Simulation summary

According to DFT-PBEsol, the band of the symmetric C-H stretch of CH3 bonded to N (2 modes per cell) at the reacting site after the step O-H* + SiMe2(NMe2)2 → O-SiMe2(NMe2)* + HNMe2 on HfO$_{2}$($\bar{1}$11) (monoclinic, hydroxylated, terminal OH 2.3/nm², bridging OH 2.3/nm²) (supercell cross-section 1.3 nm²) (remark: not checked against measurements; the product may have lower forms; rough, from few k-points) has an infrared intensity (per cell, summed over both in-plane directions) of 18 km/mol.